OH-terminated amorphous Al₂O₃ (7.2 OH nm⁻²), reaction O-H* + MoCl5 → O-MoCl4* + HCl at a full inhibitor layer of butylsilane (bound by SiH3(nBu) + H* → SiC4H11* + H2; 2.7 per nm²), 1.11 nm² of surface per supercell by r2SCAN+rVV10 (remark: not checked against measurements; one patch of a glass that a learned potential made; the separated products may be too high; the slab has a lower form) → ΔE, separated reactants → separated products -0.28 eV
cyclo[C(CH₂CH₃)(SiCl₂)CHCHCHCH]* dissociation to (EtCp)* and SiCl₂* over Ru/Si-terminated RuSi(110) in the CsCl structure by rev-vdW-DF2 (remark: not checked against measurements) → reaction energy E_rxn, non-interacting separate adsorbates 0.01 eV
Co(0001) (clean surface), reaction Ru(C6H6)(chd) → Ru(chd)* + C6H6* (Ru(C6H6)(chd) = (benzene)(1,3-cyclohexadiene)ruthenium), 0.84 nm² of surface per supercell by optB88-vdW//r2SCAN+rVV10 (remark: not checked against measurements) → reaction energy from the separated reactants to the adsorbed products, with the surface annealed -2.42 eV
reaction Rh(CH3NC(CH2)NCH3)(CO)2* → Rh(CO)2* + CH3NC(CH2)NCH3* on Si-terminated MnP-type RhSi(011) (axes b < a < c) by RPBE//rev-vdW-DF2 (remark: this method puts whole depositions too far uphill) → reaction energy E_rxn, non-interacting separate adsorbates -0.30 eV